First-principles data

SiO$_2$ [P4$_2$/mnm, tetragonal], rutile-type, tension parallel to [100] (other stress components fully relaxed) | r2SCAN (remark: past the first instability in r2SCAN) | transverse strain perpendicular to the loading direction and to [010] at 12.5% tensile strain: -2.4 % | transverse strain perpendicular to the loading direction and to [010] at 15% tensile strain: -2.8 % | transverse strain perpendicular to the loading direction and to [010] at 17.5% tensile strain: -3.2 % | transverse strain perpendicular to the loading direction and to [010] at 20% tensile strain: -3.6 % | transverse strain perpendicular to the loading direction and to [010] at 22.5% tensile strain: -4.0 % | transverse strain perpendicular to the loading direction and to [010] at 25% tensile strain: -4.3 %
bare a-HfO$_2$ surface, reacted acetic acid (split into C2H3O2 (on Hf) and H (on O)), coverage = 0.84/nm2 | r²SCAN on r²SCAN+rVV10 geometries (remark: one small patch, and a learned potential made the glass; other products may be lower) | ΔVL on adsorption with respect to the adsorbate-free substrate: -0.22 eV